Calculated properties

CdO in P3m1, Zn substituting for Cd (site 2 of 6), 1 in 24; r2SCAN+D3(BJ); substitution energy -0.7 eV
cadmium diarsenide (CdAs2) in I4_122, Cl_As, 1 in 16; SCAN+rVV10 (remark: doubtful: it includes the strain energy of another functional's geometry); substitution energy 0.4 eV
AgBSe2 in P1, Sb substituting for Se (site 2 of 4), 1 in 16; r²SCAN (remark: doubtful: it includes the strain energy of another functional's geometry); substitution energy 2.4 eV
Mg3Cd3Zn2S8 in P-4, Be_Mg (site 1 of 2), 1 in 6; GGA-PBEsol; substitution energy 0.9 eV
Ru2B3 in P6_3/mmc, Nb_Ru, 1 in 16; GGA-PBEsol; substitution energy 0.4 eV
TiNbCo6 in Fm-3m, Hf_Ti, 1 in 4; r²SCAN (remark: doubtful); substitution energy 0.2 eV
L21 TiCu2Al, Co_Al, 1 in 8; r²SCAN; substitution energy 1.2 eV
Ta4V3Rh in P4/mmm, Mo_Ta, 1 in 16; GGA-PBEsol; substitution energy 0.0 eV